Within r2SCAN+D3(BJ), a sheet of HgI2 in I41/amd (1 layer) is found to have an electron affinity of 4.4 eV.